Simulation summary

amorphous InGaZnO4 of low density (5.53 g/cm³), O atom (bonded to 1 In and 2 Ga at 1.83 to 2.14 Å), defect-free, quenched sample 6 | r2SCAN with semicore states (remark: such values missed their lab check; a learned potential made the glass) | ¹⁷O NMR quadrupolar coupling parameter C_Q: 5.14 MHz